Q: What does LDA against the same mixture give for orthorhombic Li1 O4 Sc1 Zr1 [Pmc21, no. 26] (compare: mixture)?
A: The energy above the competing phase assemblage in the local-density approximation is 62 meV/atom.

Task: estimate the LDA against the same mixture result for VCr2C2 [Cmcm] (compare: mixture).
Answer: energy above the competing phase assemblage in the local-density approximation 81 meV/atom

Task: estimate the LDA against the same mixture result for hexagonal N2 Ta1 Y1 [P63/mmc, no. 194] (compare: mixture).
Answer: energy above the competing phase assemblage in the local-density approximation -47 meV/atom

Task: estimate the LDA against the same mixture result for tetragonal Cd2 Si2 Sr1 [I4/mmm, no. 139] (compare: mixture).
Answer: energy above the competing phase assemblage in the local-density approximation 24 meV/atom

Task: estimate the LDA against the same mixture result for orthorhombic Pt1 Si1 Zr1 [Pnma, no. 62] (compare: mixture).
Answer: energy above the competing phase assemblage in the local-density approximation -125 meV/atom